According to rev-vdW-DF2, the band of the C-H stretch of CH3 bonded to N (the lower in wavenumber of 2 such; one mode per cell) at the reacting site after the step La-O-H* + Hf(NMe2)4 → La-O-Hf(NMe2)3* + HNMe2 (earlier: LaCp3 binds at O-H and loses Cp as CpH, then H2O replaces the grafted group's Cp with OH, releasing CpH (twice)) on alpha-cristobalite SiO2 (101) surface carrying 4.9 × 10¹⁴ single silanols/cm² (cell covering 1.6 square nanometres) (remark: other bonds also changed, which the equation doesn't show; the product may have lower forms) has a mean length of the stretching bonds of 1.114 Å.
According to r2SCAN+rVV10, the band of the antisymmetric Al-O stretch of OH bonded to three Al (mixed with the skeletal bend at Al bonded to six O; one mode per cell) at the reacting site after the step O-SiMe3* + AlMe3 → O-AlMe2* + SiMe4 (earlier: SiMe3(NMe2) binds at O-H and loses NMe2 as HNMe2) on hydroxylated α-Al2O3(0001), with 15.3 bridging OH per nm² (1.4 nm² cell) (remark: the product may have lower forms) has a mean length of the stretching bonds of 1.886 Å and a Cartesian force constant between the bond's two atoms (along the bond) of 5.9 eV/Å².
According to r2SCAN+rVV10, the band of the O-H stretch of hydrogen-bonded OH bonded to two Zr (the lower in wavenumber of 2 such; one mode per cell) at the reacting site after the step O-H* + MoO2Cl2 → O-MoO2Cl* + HCl on hydroxylated monoclinic ZrO2(001), with 7.5 bridging OH per nm² (1.1 nm² cell) (remark: the product may have lower forms) has a mean length of the stretching bonds of 0.993 Å, a Cartesian force constant between the bond's two atoms (along the bond) of 35.4 eV/Å² and a hydrogen-bond length from H to O of 1.79 Å.
According to DFT (PBEsol), the band of the C-H stretch of CH3 bonded to N (the higher in wavenumber of 2 such; 2 modes per cell) at the reacting site before the step NMe2* → MeN=CH2* + H* (earlier: NMe2 is adsorbed alone) on adsorbate-free Ru(0001) (cell covering 1.0 square nanometres) has a mean length of the stretching bonds of 1.109 Å.
According to rev-vdW-DF2, the band of the antisymmetric N-H stretch of weakly hydrogen-bonded NH2 bonded to Si (5 modes per cell) at the reacting site after the step N-H* + MoF6 → N-MoF5* + HF on NH2/NH-terminated β-Si3N4(0001) (6.0 NH2 nm⁻², 6.0 NH nm⁻²) (cell covering 1.5 square nanometres) (remark: other bonds also changed, which the equation doesn't show; the product may have lower forms) has a mean length of the stretching bonds of 1.020 Å.
At the DFT (PBEsol) level, the band of the antisymmetric C-H stretch of CH3 bonded to Al and Ir (the lower in wavenumber of 2 such; one mode per cell) at the reacting site before the step Cl* + AlMe2* → AlMe2Cl (earlier: AlMe2Cl monomer dissociates at its bond to Cl) on adsorbate-free Ir(111) (cell covering 1.0 square nanometres) shows a mean length of the stretching bonds of 1.112 Å.
According to DFT (PBEsol), the band of the Si-O stretch of O bonded to Ga and Si (one mode per cell) at the reacting site before the step O-SiH2(NEt2)* + H2O → O-SiH2(OH)* + HNEt2 (earlier: SiH2(NEt2)2 binds at O-H and loses NEt2 as HNEt2) on amorphous InGaZnO4 slab bearing 6.9 OH per square nanometer of surface (cell covering 1.2 square nanometres) (remark: one small patch, and a learned potential made the glass) has a mean length of the stretching bonds of 1.633 Å.
According to r2SCAN+rVV10, the band of the N-H stretch of NH bonded to C and two W (one mode per cell) at the reacting site after the step aniline → NHPh* + H* (aniline dissociates at a bond to H) on adsorbate-free W(110) (cell covering 1.1 square nanometres) (remark: the product may have lower forms) has a mean length of the stretching bonds of 1.018 Å and a Cartesian force constant between the bond's two atoms (along the bond) of 39.4 eV/Å².